First-principles data

Formula & Space group & Case & Theory & Lowest Γ-point phonon frequency excluding acoustic modes (imaginary reported as negative) [1/cm] \\
\hline
MoTe2 & - & sheet, +1% biaxial strain in its plane & LDA & 119.4 \\
CsICl$_{2}$ (cesium dichloroiodide) & R$\bar{3}$m, #166 & - & GGA-PBEsol & 41.71 \\